Simulation summary

[PBE] InSe, two-dimensional crystal: electron band mass = 0.18 m_e
[LDA] ordered In0.25Ga0.75Te [P3m1, no. 156]: volume per atom = 30.4 Å³/atom